Task: estimate the HSE06, on the structure from r2SCAN result for CsNb(PO4)2 in C2/m.
Answer: ε∞ (HSE06) 2.82

Q: What does HSE06, on the structure from r2SCAN+rVV10 give for antifluorite Rb2O?
A: The ε∞ (HSE06) is 2.97.

Q: What does HSE06, on the structure from r2SCANh give for LiCdBO3 in P-1?
A: The ε∞ (HSE06) is 2.98.

Task: estimate the HSE06, on the structure from r2SCAN result for OsSi2 in Cmce.
Answer: ε∞ (HSE06) 14.33

Task: estimate the HSE06, on the structure from r2SCAN+U result for TlNi2SbO6 in R3.
Answer: ε∞ (HSE06) 4.85

Task: estimate the HSE06, on the structure from r2SCAN+rVV10 result for MgSb2Te4 in R-3m.
Answer: ε∞ (HSE06) 16.90